Calculated properties

Crystal	Space group	Theory	Calculated E<sub>g</sub> [eV]
Mg<sub>2</sub>CdZnSe<sub>4</sub>	I-42m	r2SCAN+rVV10	2.22
LaAuO	P4/nmm	HSE06 hybrid DFT	0.33